Calculated properties

| Crystal | System | Functional | Remark | Result |
|---|---|---|---|---|
| Co(tmeda)Cl2 adsorbed on Si-terminated CoSi2(111) precovered with 8.1 H per nm² | 1.49 nm² cell, tmeda: tetramethylethylenediamine | rev-vdW-DF2 | this method missed its lab check on clean surfaces; an adsorbed state may be short-lived; it may split as it lands; the layer has a lower arrangement that the search missed | E_ads (negative if bound) -2.48 eV |
| HCHO adsorbed on Mo(110) already carrying 6.2 Br adatoms per square nanometre | surface cell area 1.12 nm² | rev-vdW-DF2 | this method missed its lab check on clean surfaces | E_ads (negative if bound) -1.75 eV; change in adsorbate binding energy from the clean surface (positive = weakened, negative = strengthened) 0.65 eV |
| SiH3CH3 adsorbed on Si-terminated NbSi2(10-12) precovered with 9.1 Cl per nm² | 1.53 nm² cell | rev-vdW-DF2 | this method missed its lab check on clean surfaces; the surface itself rearranges; an adsorbed state may be short-lived; the layer has a lower arrangement that the search missed; the search may have missed a lower arrangement of the layer; may include a further rebuilding of the surface | E_ads (negative if bound) -0.37 eV |
| Ru(chd)(CO)3 adsorbed on Al-terminated RuAl(100) precovered with 22.3 Ru per nm² | 1.61 nm² cell, chd: 1,3-cyclohexadiene | r2SCAN+rVV10//rev-vdW-DF2 | the same calculation in rev-vdW-DF2 missed its lab check on clean surfaces; the surface itself rearranges; may include the slab's own magnetism; the layer rearranges into a higher form than its reference, and a lower one may exist; an adsorbate's ring lies on the surface, and has nearly left its metal; it may split as it lands; the search may have missed a lower arrangement of the layer | E_ads (negative if bound) -5.44 eV |
| CHF3 adsorbed on bare TiN(111), ending in Ti | coverage 1.08 per nm², intact | vdW-DF2 | the same calculation in r2SCAN+rVV10 missed its lab check | adsorption energy E_ads (negative = exothermic) -0.17 eV |
| ZrCl4 on the clean TiO2-terminated tetragonal SrTiO3(001) surface | intact molecule, surface coverage 0.83 nm^-2 | HSE06-D3//r2SCAN+rVV10 | not checked against measurements; the real surface's reconstruction is left out | adsorption energy E_ads (negative = exothermic) -5.91 eV |
| SiClF3 adsorbed on Si-terminated HfSi(210) (axes b < c < a) | - | r2SCAN+rVV10//rev-vdW-DF2 | the same calculation in rev-vdW-DF2 missed its lab check | E_ads (negative if bound) -0.55 eV; formation energy relative to HF(g), SiH4(g), HCl(g) and H2(g) -5.53 eV |
| adsorbed HBr on bare amorphous HfO2 | intact molecule, surface coverage 0.84 nm^-2 | HSE06-D3//r2SCAN+rVV10 | not checked against measurements; one small patch, and a learned potential made the glass; at best metastable, as a reacted form is lower in r2SCAN+rVV10 | adsorption energy E_ads (negative = exothermic) -0.65 eV |
| CO adsorbed on Ni-terminated δ-Ni2Si(100) (axes b < a < c) precovered with 5.7 CO per nm² | surface cell area 1.05 nm² | r2SCAN+rVV10//rev-vdW-DF2 | the same calculation in rev-vdW-DF2 missed its lab check on clean surfaces | E_ads (negative if bound) -1.62 eV; change in adsorbate binding energy from the clean surface (positive = weakened, negative = strengthened) 0.39 eV |
| SiMe4 adsorbed on α-cristobalite SiO2(101) with 4.9 F per nm² | intact molecule, surface coverage 0.61 nm^-2 | ωB97M-V//r2SCAN+rVV10 | not checked against measurements | adsorption energy E_ads (negative = exothermic) -0.37 eV |
| Rh(acac)3 adsorbed on Rh(211) precovered with 5.6 CO per nm² | 1.78 nm² cell, acac: acetylacetonate | optB88-vdW//rev-vdW-DF2 | the same calculation in rev-vdW-DF2 missed its lab check on clean surfaces | E_ads (negative if bound) -2.62 eV; change in adsorbate binding energy from the clean surface (positive = weakened, negative = strengthened) 0.36 eV |
| AlH2(dmap) adsorbed on Al-terminated Ni2Al3(10-11) | dmap: 1-dimethylamino-2-propoxide | RPBE//rev-vdW-DF2 | the same calculation in rev-vdW-DF2 missed its lab check | E_ads (negative if bound) -1.40 eV; ΔE_form, energy zero set by solid Al and CH4, H2O, NH3 and H2 gases 3.69 eV |
| Ru(Me-amd)2(CO)2 adsorbed on Ru(10-15) precovered with 5.9 NH per nm² | 1.69 nm² cell, Me-amd: N,N'-dimethylacetamidinate | r2SCAN+rVV10//rev-vdW-DF2 | the same calculation in rev-vdW-DF2 missed its lab check on clean surfaces; the layer rearranges into a higher form than its reference, and a lower one may exist; the search may have missed a lower arrangement of the layer | E_ads (negative if bound) -3.60 eV |
| NO on Al-terminated D0₂₃-ZrAl3(110) | - | RPBE//rev-vdW-DF2 | the same calculation in rev-vdW-DF2 missed its lab check; some starts fell apart, so it may be short-lived | E_ads (negative if bound) -2.23 eV; ΔEf (vs. NH3(g), H2O(g), H2(g)) 1.86 eV |
| SiH3Cl adsorbed on Si-terminated tetragonal WSi2(112) precovered with 4.8 CH3 per nm² | 1.24 nm² cell | RPBE//rev-vdW-DF2 | the same calculation in rev-vdW-DF2 missed its lab check on clean surfaces | E_ads (negative if bound) 0.19 eV; change in adsorbate binding energy from the clean surface (positive = weakened, negative = strengthened) 0.05 eV |
| NbCl5 adsorbate on Si(111) with a complete Si–H termination layer | intact molecule, surface coverage 0.87 nm^-2 | RPBE-D3//r2SCAN+rVV10 | not checked against measurements | adsorption energy E_ads (negative = exothermic) -0.39 eV |
| InMe3 adsorbed on bare Ge(111), with adatoms and rest atoms (2×2) | intact molecule, surface coverage 0.60 nm^-2 | RPBE-D3//r2SCAN+rVV10 | the same calculation in r2SCAN+rVV10 missed its lab check; at best metastable, as a reacted form is lower in r2SCAN+rVV10 | adsorption energy E_ads (negative = exothermic) -0.68 eV |
| NH2 adsorbed on bare rutile SnO2(110) | coverage 0.78 per nm², intact | ωB97M-V//r2SCAN+rVV10 | not checked against measurements; depends on the slab's thickness | adsorption energy E_ads (negative = exothermic) -1.69 eV |
| Hf(OEt)4 adsorbed on hydroxylated anatase TiO2(001), with 4.7 terminal OH per nm² | intact molecule, surface coverage 0.39 nm^-2 | r2SCAN+rVV10 | not checked against measurements; the real surface's reconstruction is left out; counts from the monomer, though the vapour can be largely dimers | adsorption energy E_ads (negative = exothermic) -3.01 eV |
| SiH3N(CH3)2/Re(0001) (clean surface) | intact molecule, surface coverage 0.95 nm^-2 | r2SCAN+rVV10 | this method missed its lab check | adsorption energy E_ads (negative = exothermic) -3.65 eV |
| H2* on Ni/Si-terminated NiSi(111) with 1.9 EtCp/nm² | surface cell area 1.54 nm² | optB88-vdW//rev-vdW-DF2 | the same calculation in rev-vdW-DF2 missed its lab check on clean surfaces | E_ads (negative if bound) -0.12 eV |
| CO2 adsorbed on Ir(211) precovered with 7.3 CO per nm² | 1.09 nm² cell | r2SCAN+rVV10//rev-vdW-DF2 | the same calculation in rev-vdW-DF2 missed its lab check on clean surfaces; the layer rearranges into a lower form than its reference | E_ads (negative if bound) -0.68 eV; change in adsorbate binding energy from the clean surface (positive = weakened, negative = strengthened) 0.12 eV |
| CH3 adsorbed on the Al/Ni-terminated (110) surface of NiAl at an acetylacetonate precoverage of 2.4 nm⁻² | 1.64 nm² cell, acac: acetylacetonate | rev-vdW-DF2 | this method missed its lab check on clean surfaces | E_ads (negative if bound) -1.70 eV |
| SiMe3Cl adsorbed on GaAs(100)-(2×2), ending in As-S pairs | intact molecule, surface coverage 0.78 nm^-2 | r2SCAN+rVV10 | not checked against measurements | adsorption energy E_ads (negative = exothermic) -0.59 eV |